| Formula | Space group | System | experimental value | Method | Remark | Result |
|---|---|---|---|---|---|---|
| In6Se5S | Cm | - | - | HSE06@PBE | - | calculated band gap Eg 0.96 eV |
| β-AlF3 | - | - | AlF3 (R-3c): formation enthalpy = -1510 kJ/mol, or -3.913 eV/atom (298 K) | PW91 | doubtful: it includes the strain energy of another functional's geometry | ΔHf -3.56 eV/atom |
| CsCl-type CdSc | - | - | - | DFT-PBE | - | average DOS within approximately ±0.2 eV of the Fermi level 1.056 states/eV per atom; Fermi velocity averaged over the Fermi surface 3.349 10⁵ m/s |
| B2CS | R3m, rhombohedral | - | - | DFT-PBEsol | - | ΔHf -0.08 eV/atom |
| zinc-blende HfC | F-43m, cubic | (110) face, 7.1 Å thick film | - | DFT-PBE | - | nearest-neighbor distance averaged over all atoms 2.110 Å; slab thickness between the outermost nuclei 5.209 Å; separation of the closest pair of atoms 2.097 Å |
| InI | Cmcm, orthorhombic | (010) face, 18.7 Å thick film | - | PBE+SOC | - | specific surface energy 0.05 J m-2 |
| MgS | P6_3mc, hexagonal | neutral V_Mg defect (site 3 of 4), 64-atom host supercell | - | DFT-PBE | - | calculated largest energy gap near the Fermi level 2.645 eV; calculated gap between the highest occupied and lowest unoccupied levels 0.338 eV |
| rhombohedral Sb2Se3 | R-3m, rhombohedral | - | Sb2Se3 (Pnma): formation enthalpy = -127.7 kJ/mol (298 K) | r2SCAN+D3(BJ) | - | ΔHf -0.28 eV/atom |
| CoMnP2 | Pmn21 | (010) surface, 5.1 Å film | - | DFT-PBEsol | doubtful | specific surface energy 3.08 J m-2 |
| Ge3N4 | I-43d | neutral N interstitial, 28-atom cell | - | SCAN | - | total magnetic moment per cell 1 Bohr magnetons; maximum local spin moment 0.370 Bohr magnetons |
| HfY2SiO7 | Cm, monoclinic | (010) face, 4.6 Å thick film | - | MACE-MPA-0 (machine-learned potential) | - | specific surface energy 1.35 J m-2 |
| SnGeSSe | R3m, rhombohedral | (11-20) face, 8.0 Å thick film | - | HSE06@PBE | - | electron affinity χ 3.70 eV |
| AlNaGe | P4/nmm, tetragonal | (100) face, 8.3 Å thick film | - | SevenNet-l3i5 (machine-learned potential) | - | specific surface energy 0.45 J m-2 |
| GaInO3 | R3c | (11-20) surface, 7.9 Å film | - | WC | - | electron affinity χ 5.48 eV |
| Mg3ZnO4 | Pm-3m | Al substituting for Zn, 1 in 4 | - | MACE-MPA-0 (machine-learned potential) | - | substitutional energy -1.61 eV |
| Co3Fe | Pm-3m | - | - | PET-OMat-S (machine-learned potential) | - | bulk modulus B0 183 GPa |